Computed values

Q: What does PET-OMAD-S (machine-learned potential) give for SrAg2In in F-43m?
A: The lowest optical phonon at the zone centre (negative if imaginary) is 62.83 cm⁻¹.

Q: What does PET-MAD-S 1.6+D3(BJ) (machine-learned potential) give for Li2MgCdSb2 in P-4m2?
A: The bulk modulus is 41 GPa.

Q: What does r2SCAN give for GaAl2N3 in P4/nmm ((110) biaxial strain, ε = +2.4%)?
A: The lattice constant a is 2.906 Å, the lattice constant c is 12.63 Å, the density is 5.163 g/cm³, the mean distance to the nearest neighbour is 2.011 Å, the shortest distance from Al to its first shell of neighbours is 2.010 Å and the longest distance from Al to its first shell of neighbours is 2.119 Å.

Q: What does GW (G0W0@r2SCAN) give for TaRuAs in F-43m ((111) biaxial strain, ε = +1.5%)?
A: The calculated smallest direct gap is 1.205 eV.

Q: What does r2SCAN+rVV10 give for Hg3MoN4 in Pmn21?
A: The mean electron mass is 1.18 electron masses.

Q: What does HSE06 give for MnGa4 in Im-3m (+1% biaxial strain in the (111) plane)?
A: The net moment is 0.00 μB per atom.

Task: estimate the MACE-MPA-0 (machine-learned potential) result for hexagonal Ti3Sn.
Answer: lowest optical phonon at the zone centre (negative if imaginary) 81.52 cm⁻¹

Task: estimate the PBEsol result for AlB2-type ZrB2 in P6/mmm ([0001], [1-100] shear strain component = +3%).
Answer: lowest optical phonon at the zone centre (negative if imaginary) 439.0 cm⁻¹, electron-phonon coupling constant λ 0.115 and electrons' mean free path at 300 K 49.82 nm

Task: estimate the r2SCAN result for WMoIrCo in Pmmm ((001) biaxial strain, ε = +1.2%).
Answer: density of states within about 0.2 eV of the Fermi level 0.498 states/eV per atom, mean Fermi velocity 6.254 10⁵ m/s, energy relative to the unstrained cell 6.695 meV/atom and mean in-plane stress, positive in tension 6.430 GPa

Q: What does DD-PBE0 give for La4N2S3 in C2/c ([010] axis strained uniaxially by -1.5%)?
A: The calculated smallest direct gap is 2.826 eV.

Q: What does PBEsol give for Ta2AgCu in P4mm?
A: The density of states within about 0.2 eV of the Fermi level is 0.865 states/eV per atom, the mean Fermi velocity is 3.697 10⁵ m/s, the Drude plasma energy (mean over directions) is 5.146 eV, the Drude plasma energy (in the basal plane) is 5.672 eV, the Drude plasma energy (along c) is 3.886 eV and the resistivity times mean free path, ρλ (mean over directions) is 8.577 10⁻¹⁶ Ω m².

Q: What does rVV10 give for 1T-NbTe2?
A: The density of states within about 0.4 eV of the Fermi level is 0.646 states/eV per atom.

Task: estimate the HSE06 result for Ta2Si in I4/mcm ((110) biaxial strain, ε = -2.4%).
Answer: volume 15.5 Å³ per atom

Task: estimate the PBEsol result for Cu2Sb in Fm-3m.
Answer: density of states within about 0.2 eV of the Fermi level 0.360 states/eV per atom and mean Fermi velocity 9.358 10⁵ m/s

Q: What does MS-PBEl give for Ag2Ga2Te3S in C2?
A: The mean electron mass is 0.08 electron masses.

Task: estimate the LDA result for BiSbSeTe2 in P2/m ([010] axis strained uniaxially by +0.75%).
Answer: energy relative to the unstrained cell 0.294 meV/atom and uniaxial stress, positive in tension 0.428 GPa